formula, space group, case, theory, remark, result
cubic SnBa6O8, Fm-3m, +1.5% (001) biaxial strain, rigid-ion Morse (force field), -, elastic strain energy 3.677 meV/atom; mean in-plane stress (negative in compression) 1.815 GPa
triclinic PdO2F5, P1, under 1 GPa, r²SCAN+D3(BJ), doubtful: two programs disagree under rev-vdW-DF2, shortest O–neighbor distance in the first coordination shell 1.165 Å; longest center-to-vertex distance in the O coordination polyhedron 1.165 Å
monoclinic TaBiCa2O6, C2/m, -, DFT-PBEsol, -, D_calc 6.801 g/cm³; mean NN distance 2.090 Å; lattice parameter a 9.864 Å; lattice parameter b 5.841 Å; c-axis lattice parameter 5.754 Å; β angle of the conventional unit cell 123.5 degrees
rhombohedral GaIn3Se4, R3m, -, DFT (LDA), doubtful: it includes the strain energy of another functional's geometry, ΔHf -0.48 eV per atom
trigonal Au4Ca3Sr, P3m1, -, DFT-r2SCAN, -, average volume per atom 30.6 Å³/atom
tetragonal Al2Nb5Ti, P-4m2, -, DFT-r2SCAN, -, D_calc 6.798 g/cm³; mean NN distance 2.645 Å; lattice parameter a 5.157 Å; c-axis lattice parameter 5.202 Å; ⟨d⟩ from the Nb site to its 14 NNs 3.006 Å
tetragonal Li2GeBr4, I4/mmm, -, rev-vdW-DF2, -, theoretical VBM–CBM gap 1.26 eV
rhombohedral CrAs2Se6, R3, with the lattice vectors of CrP2Se6, sX-LDA, -, maximum atom-resolved spin moment 3.594 μ_B
monoclinic ZrSnSe4, C2/m, -, r²SCAN+rVV10, -, D_calc 5.474 g/cm³; mean NN distance 2.693 Å; lattice parameter a 12.70 Å; lattice parameter b 3.797 Å; c-axis lattice parameter 6.690 Å; β angle of the conventional unit cell 98.72 degrees
monoclinic Sn2Cu3NiCo2, Pm, uniaxial [001] strain of +1%, DFT (LDA), -, total magnetic moment per atom 0.20 Bohr magnetons per atom
CrCu4, I4/m, -, WC, -, total magnetic moment per atom 0.65 Bohr magnetons per atom
trigonal Al3InN2P2, P3m1, with the lattice vectors of GaAl3N2P2, DFT-r2SCAN, -, mean NN distance 2.079 Å; ⟨d⟩ from the In site to its 4 NNs 2.132 Å
trigonal Ag3Pt4Ni, P3m1, -, PBEsol+DMFT, -, largest long-lived d-shell local moment in the paramagnetic state 0.522 μ_B; largest instantaneous d-electron local moment 1.045 μ_B; quasiparticle mass renormalization 1.433
rhombohedral tin sesquiselenide (Sn2Se3), R-3, -, DFT-r2SCAN, -, DOS near EF (about ±0.2 eV) 0.289 states/eV per atom
tetragonal BaNa2SiSe4, I-42m, -, MACE-MPA-0 (machine-learned potential), -, ΔHf -1.17 eV per atom
Fe4Al, I4/m, -, DFT-r2SCAN, -, average volume per atom 12.3 Å³/atom
orthorhombic AgCoFeV, Pmmm, -, DFT-PBEsol, doubtful, ΔHf 0.23 eV per atom
tetragonal Co3MnLa2P4, P-4m2, -, DFT-PBEsol, without LO-TO splitting, maximum zone-center phonon frequency (no LO-TO splitting) 380 cm-1
monoclinic Sn2MgSe3, C2/m, C2/m atomic arrangement, DFT-r2SCAN, -, energy relative to the Immm ordering -0.984 meV/atom
tetragonal potassium tetrathioarsenate (K3AsS4), I-42m, -, GW (G₀W₀@PBEsol), -, theoretical minimum direct energy gap 4.430 eV
Mo2Au, I4/mmm, -, PET-OMAD-S (machine-learned potential), -, average volume per atom 15.7 Å³/atom
h-tungstia, P6/mmm, +1% (11-20) biaxial strain, DFT-PBEsol, doubtful, hole effective mass (harmonic mean over directions) 1.878 m_e
K2NaTa3O9, P-3m1, -0.8% biaxial strain in the (0001) plane, DFT-HSE06, -, theoretical VBM–CBM gap 3.58 eV
monoclinic HgCd2S3, Cc, -, DFT-PBEsol, -, average volume per atom 25.0 Å³/atom
hexagonal Mg5Na, P6/mmm, with the lattice vectors of SrMg5, PBEsol+SOC, -, theoretical VBM–CBM gap 0.00 eV
MnGeO2, Cmc21, +2% biaxial strain in the (010) plane, PBEsol+DMFT, -, largest long-lived d-shell local moment in the paramagnetic state 4.784 μ_B; largest instantaneous d-electron local moment 4.807 μ_B
tetragonal Sn3CuPd12, P4/mmm, -, MACE-MPA-0 (machine-learned potential), -, "stiffness matrix element C44 70.74 GPa; VRH Poisson's ratio 0.340; speed of sound (longitudinal, polycrystalline) 4.373 km/s; S-wave velocity of the polycrystalline material 2.153 km/s; Debye temperature (elastic) 284.3 K"
tetragonal Al4Co3, I4/mmm, -, PBEsol+DMFT, -, largest long-lived d-shell local moment in the paramagnetic state 0.640 μ_B; largest instantaneous d-electron local moment 1.466 μ_B; quasiparticle mass renormalization 2.266
triclinic Li2NaCs2Br5, P1, uniaxial [100] strain of -1.5%, GW (G₀W₀@r²SCAN), -, theoretical VBM–CBM gap 6.82 eV
tetragonal NiRu2Mo, P4/mmm, -, DFT-r2SCAN, -, DOS near EF (about ±0.2 eV) 0.619 states/eV per atom; average band velocity magnitude at EF 4.819 10⁵ m/s
hexagonal Ga2TeS, P6_3mc, -, DD-RSH-CAM, -, theoretical VBM–CBM gap 1.64 eV
monoclinic Al5Cu2NiIr2, Cm, -1.5% (010) biaxial strain, PET-OMAD-S (machine-learned potential), -, average volume per atom 13.8 Å³/atom